Simulation summary

Na$_{3}$H$_{6}$NbO$_{7}$ (space group R3) by MACE-MPA-0 (machine-learned potential) => B$_{0}$ 38 GPa